First-principles data

* Na2Zn(CO3)2 in R-3, No. 148: r2SCAN ρ 3.37 g/cc, cohesive energy per atom 5.00 eV per atom